## (100) face of copper with one boron atom incorporated substitutionally in its first atomic layer
rev-vdW-DF2 results
remark: this method missed its lab check on pure metals
formation energy of substitutional B at the Cu site relative to BH₃(g) − 3/2 H₂(g) and Cu(s): 0.16 eV
segregation energy E_seg with respect to the same type of site at a depth of 5.4 Å (negative if this site is favoured): -0.57 eV

## intermediate in the aqueous oxidation of the Si-Si bond of Si(OSiH3)(SiH3)2-SiH3 (a cluster model of silicon under its native oxide) by peracetic acid, 3 further explicit waters, etchant at 1 mol/L, multistep oxidation; at this point: adduct
B3LYP-D4/C-PCM results
Si–Si distance to the leaving group: 2.354 Å

## amorphous InGaZnO₄ with 6.9 OH/nm², reaction O-H* + MoO2Cl2 → O-MoOCl2(OH)*, 1.16 nm² cell, gas at 10 Pa
transition-state theory on HSE06-D3(BJ)//r2SCAN+rVV10 results
remark: r2SCAN+rVV10 missed its lab check on sticking probabilities; a lower path may exist; one patch of a glass that a learned potential made; the adsorbed molecule has a nearly broken bond; the product can fall back, so it assumes a further step that takes 1 s; the slab has a lower form; with estimated vibrations
log10 of the net rate per site in s⁻¹ at 150 °C, ignoring competing reactions: -2.8
log10 of the net rate per site in s⁻¹ at 250 °C, ignoring competing reactions: -1.9
log10 of the net rate per site in s⁻¹ at 350 °C, ignoring competing reactions: -1.3
log10 of the net rate per site in s⁻¹ at 450 °C, ignoring competing reactions: -2.2

## Si(100)-2×1 saturated with one NH₂ and one H per dimer (NH₂ groups aligned on one side of the row), band of the rock of NH2 bonded to Si (mixed with the Si-N stretch of NH2 bonded to Si; the lower in wavenumber of 2 such; 3 modes per cell) at the reacting site after the step N-H* + MoO2Cl2 → N-MoO2Cl* + HCl, 1.2 nm² cell
r2SCAN+rVV10 results
remark: not checked against measurements; this method's intensities are noisy on Si and Ge, and weak ones by twofold or more; the product may have lower forms
IR intensity per cell with the field normal to the surface: 2.2 km/mol

## intermediate of the gas-phase reaction SiCl3(CH2CH2CH3) + Si(NH2)4 → SiCl2(NH2)(CH2CH2CH3) + SiCl(NH2)3, singlet, whose only reacting bonds are the old Si-N and the new Si-N, off the path; second reactant: a molecular model of an amino group; surface modeled: silicon nitride
ωB97M-V//ωB97X-D3(BJ) results
remark: not checked against measurements
relative enthalpy at 298 K (vs. separated reactants): 0.3 kJ/mol

## substrate-free HfO₂ film with a thickness of 2 cation layers, cut parallel to the (111) plane of the polar Pca21 crystal, polar axis c, with 1 × (OH⁻ added on the positive face and H⁺ added on the negative face) per 45 Å² cell
r2SCAN+rVV10 results
remark: not checked against measurements
⟨q_Bader⟩ of cations in cation layer 1 (numbered from the surface that P points to): 2.64 e
⟨q_Bader⟩ of cations in cation layer 2 (numbered from the surface that P points to): 2.64 e

## an isolated pair of neutral Ar and As atoms, lowest electronic state found, head-on collision, by centre-of-mass energy
scalar-relativistic LDA results
remark: not checked against measurements
r_min(E = 1 eV): 2.376 Å
r_min(E = 3 eV): 1.895 Å
r_min(E = 10 eV): 1.573 Å
r_min(E = 30 eV): 1.306 Å
r_min(E = 100 eV): 1.015 Å
r_min(E = 300 eV): 0.748 Å

## Σ41 (443)[1-10] symmetric tilt grain boundary in bcc Ta
r2SCAN meta-GGA results
remark: not checked against measurements; may depend on the cell's size
work of separation into two free surfaces: 4.41 J/m2

## reaction Co(iPr-dad)2(g) + Si2H6(g) → CoSi2(s) + 8/3 CH3CCH(g) + 2 CH3CN(g) + C2H4(g) + 2 HCN(g) + 23/3 H2(g), iPr-dad: 1,4-diisopropyl-1,4-diazabutadiene
r2SCAN+rVV10//rev-vdW-DF2 results
remark: this method missed its lab check, putting depositions too far uphill
electronic reaction energy ΔE_r: 12.01 eV
Gibbs free energy change at 200 °C for gaseous reactants and products each at 1 bar: 0.94 eV
Gibbs free energy change at 300 °C for gaseous reactants and products each at 1 bar: -1.00 eV
Gibbs free energy change at 400 °C for gaseous reactants and products each at 1 bar: -2.94 eV

## cubic perovskite TiSrO₃, Ga_{Ti} defect
r2SCAN meta-GGA results
QTAIM charge of the Ga atom with the defect in the +1 charge state: 2.04 e
QTAIM charge of the Ga atom with the defect in the -1 charge state: 2.03 e

## 2H-MoS2 (P63/mmc), W on Mo's site, 2H polytype, at the measured lattice, charge 0
r2SCAN meta-GGA results
remark: such values missed their lab check, which had only other elements
initial-state S 2p core-level shift (CLS) in binding energy vs. pristine bulk, mean over 6 atoms 2.4 Å from the defect centre: 0.01 eV
initial-state Mo 3d core-level shift (CLS) in binding energy vs. pristine bulk, mean over 6 atoms 3.2 Å from the defect centre: -0.01 eV
initial-state S 2p core-level shift (CLS) in binding energy vs. pristine bulk, mean over 3 atoms 4.0 Å from the defect centre: 0.00 eV

## amorphous phase of In-Ga-Zn-O with 3:2:1 cation stoichiometry, O atom (bonded to 4 In; 3.81 Å from the defect) at an O vacancy holding one H (charge +1; as H on metal; the missing O was bonded to 2 In and 2 Ga; nearest metals Ga at 2.1 Å, In at 2.2 Å, In at 2.2 Å, Ga at 2.4 Å and In at 3.5 Å)
LAK on r2SCAN geometries results
remark: such values missed their lab check; a learned potential made the glass; the sign means little, as η is near 1
¹⁷O quadrupolar coupling constant C_Q: -1.82 MHz

## amorphous Si₃N₄ film surface with NH₂ and NH site densities of 4.3 and 4.3 nm⁻², respectively, reaction N-H* + Ru(EtCp)2 → N-Ru(EtCp)* + EtCpH (Ru(EtCp)2 = bis(ethylcyclopentadienyl)ruthenium) at a full inhibitor layer of methanesulfonic acid (bound by MeSO3H + NH2* → CH3SO3* + NH3; 3.4 per nm²), less one molecule per cell,, 1.16 nm² cell, gas at 10 Pa
transition-state theory on HSE06-D3(BJ)//r2SCAN+rVV10 results
remark: not checked against measurements; a spectator ligand has slipped on or left its metal; an unconfirmed saddle; its edge-sharing tetrahedra may be unusually reactive; one patch of a glass that a learned potential made; the separated products may be too high; the slab has a lower form; with estimated vibrations
log10 of the net rate per site in s⁻¹ at 150 °C, ignoring competing reactions: -32.7
log10 of the net rate per site in s⁻¹ at 250 °C, ignoring competing reactions: -26.7
log10 of the net rate per site in s⁻¹ at 350 °C, ignoring competing reactions: -22.6

## individual Fe atom on a free-standing 1H-MoS₂ monolayer in which O occupies one S site of the upper S plane, at the transition state for passing through
r2SCAN+rVV10 results
minimum Fe–S separation: 2.36 Å
deformation energy of the sheet: 4.24 eV

## amorphous SiO₂ with 4.1 OH/nm², tetrakis(tert-butoxo)hafnium adsorbed on a full inhibitor layer of acetic acid (bound by AcOH + OH* → C2H3O2* + H2O; 3.4 per nm²), 1.45 nm² cell
transition-state theory on ωB97M-V//r2SCAN+rVV10 results
remark: not checked against measurements; one patch of a glass that a learned potential made; the slab has a lower form; with estimated vibrations
molecular desorption activation energy from the local Arrhenius slope at 250 °C: 1.30 eV
common logarithm of k_des in s⁻¹ for the molecularly adsorbed species leaving intact at 150 °C: 7.3
common logarithm of k_des in s⁻¹ for the molecularly adsorbed species leaving intact at 250 °C: 10.3
common logarithm of k_des in s⁻¹ for the molecularly adsorbed species leaving intact at 350 °C: 12.3

## clean W(110) surface, methoxo(methyl)bis(methylcyclopentadienyl)hafnium adsorbed on a full inhibitor layer of butanethiol (bound by BuSH → C4H9* + S* + ½ H2; 2.7 per nm²), less one molecule per cell,, 1.48 nm² cell, gas at 10 Pa
transition-state theory on optB88-vdW//r2SCAN+rVV10 results
remark: not checked against measurements; with estimated vibrations
log₁₀ of the equilibrium fractional surface coverage of the undissociated molecule at 250 °C, reactions excluded: -3.6